First-principles data

## adsorbed ClF3 on the hydroxylated (-111) surface of monoclinic HfO2, with 2.3 terminal and 2.3 bridging OH groups per nm², non-dissociative adsorption, θ = 0.76 nm⁻²
r²SCAN+rVV10 results
remark: partly dissociated, with a bond stretched by over 18%; at best metastable, as a reacted form is lower in r2SCAN+rVV10
shortest bond from adsorbate F to surface Hf: 2.09 Å
shortest bond from adsorbate Cl to surface O: 1.85 Å
largest-magnitude change in Cl-F bond length on adsorption (signed): 0.371 Å